Calculated properties

Task: estimate the PBEsol ΔSCF on r2SCAN+rVV10 geometries result for a surface Al atom (bonded to 5 O, and to O of the adsorbate; 2.0 Å below the adsorbate-free surface's top heavy atom) beside intact adsorbed EtOH on OH-terminated amorphous Al2O3 (7.2 OH nm⁻²) (areal coverage of 0.90 per square nanometer) (remark: one small patch, and a learned potential made the glass; the surface is metastable, as it has a lower form).
Answer: XPS chemical shift of Al 2p3/2 from the substrate component 0.77 eV